Q: What does r2SCAN+rVV10 give for RaNdAgTe3 (space group Cmcm, #63)?
A: The ρ_calc is 6.95 g/cm3.

Q: What does r2SCAN+rVV10 give for Sb2TeS2 (space group Pnma, #62)?
A: The ρ_calc is 4.91 g/cm3, the decomposition energy ΔE_d (compound minus competing phases) is 32 meV atom⁻¹ and the energy of cohesion is 3.05 eV/atom.